[r²SCAN] titanium tantalum vanadium oxide (TiTaVO6) (No. 102): lowest optical phonon frequency at Γ = -176 cm^-1
[r2SCAN+rVV10] InSb2S4Cl (No. 12): lowest optical phonon frequency at Γ = 39 cm^-1, frequency of the highest optical mode at the Γ point (LO–TO splitting included) = 307 cm^-1, average frequency ω_avg of the polar lattice vibrations = 74 cm^-1
[r²SCAN] Cu(BF4)F (No. 14): lowest optical phonon frequency at Γ = 42 cm^-1
[r2SCAN+rVV10] zirconium molybdenum oxide (ZrMo4O14) (No. 2): lowest optical phonon frequency at Γ = 36 cm^-1, frequency of the highest optical mode at the Γ point (LO–TO splitting included) = 1003 cm^-1, out-of-plane ε0 = 25.02
[r2SCAN+rVV10] lithium calcium tin telluride (Li2CaSn2Te4) (No. 166): lowest optical phonon frequency at Γ = 35 cm^-1, frequency of the highest optical mode at the Γ point (LO–TO splitting included) = 333 cm^-1, average frequency ω_avg of the polar lattice vibrations = 59 cm^-1
[r²SCAN] GdB3O6 (P-1): lowest optical phonon frequency at Γ = 68 cm^-1
[r2SCAN+U] InWO4 (Cmmm): lowest optical phonon frequency at Γ = 92 cm^-1
[r2SCAN+rVV10] ZnIn3AsSe4 (No. 1): lowest optical phonon frequency at Γ = 62 cm^-1, frequency of the highest optical mode at the Γ point (LO–TO splitting included) = 245 cm^-1, maximum principal static relative permittivity = 11.2
[r²SCAN] titanium niobium vanadium oxide (TiNbVO6) (No. 4): lowest optical phonon frequency at Γ = 46 cm^-1
[r2SCAN+U] Na4CrSbO6 (C2): lowest optical phonon frequency at Γ = 123 cm^-1
[PBEsol] Ba-Ag compound BaAg9 (No. 12): lowest optical phonon frequency at Γ = 20 cm^-1, maximum zone-center phonon frequency without the nonanalytic correction = 199 cm^-1, in-phase vibration frequency of Ba and its periodic replicas = 60 cm^-1
[r²SCAN] calcium ruthenium oxide (Ca2Ru2O7) (No. 4): lowest optical phonon frequency at Γ = 76 cm^-1